DFT results

Calculations on the reaction O-H* + Mo(NtBu)2(NMe2)2 → O-Mo(NtBu)2(NMe2)* + HNMe2 (Mo(NtBu)2(NMe2)2 = bis(tert-butylimido)bis(dimethylamido)molybdenum) at a full inhibitor layer of trimethoxy(propyl)silane (bound by Si(nPr)(OMe)3 + H* → SiC5H13O2* + CH4O; 2.8 per nm²) on amorphous SiO2 with 4.1 OH/nm² (surface cell area 1.45 nm², p = 10 Pa) with transition-state theory on ωB97M-V//r²SCAN+rVV10 (remark: not checked against measurements; from a constrained structure, not a true saddle; one patch of a glass that a learned potential made; the final products' energy is unknown; the slab has a lower form; with estimated vibrations) yield a log10 of net reaction events per site per second at 150 °C, disregarding competing reactions of -52.9, a log10 of net reaction events per site per second at 250 °C, disregarding competing reactions of -44.3 and a log10 of net reaction events per site per second at 350 °C, disregarding competing reactions of -38.5. With transition-state theory on rev-vdW-DF2//r²SCAN+rVV10, we obtain for the reaction N-H* + Hf(OtBu)4 → N-Hf(OtBu)3* + tBuOH (Hf(OtBu)4 = tetrakis(tert-butoxo)hafnium) on β-Si3N4(0001) with surface group densities of 6.0 nm⁻² (OH) and 6.0 nm⁻² (NH) (surface cell area 1.50 nm², p = 10 Pa) (remark: this method missed its lab check on sticking probabilities; a higher saddle may lie on the way; the slab has a lower form; with estimated vibrations) a log10 of net reaction events per site per second at 150 °C, disregarding competing reactions of -16.8, a log10 of net reaction events per site per second at 250 °C, disregarding competing reactions of -14.9, a log10 of net reaction events per site per second at 350 °C, disregarding competing reactions of -13.6 and a log10 of net reaction events per site per second at 450 °C, disregarding competing reactions of -12.6.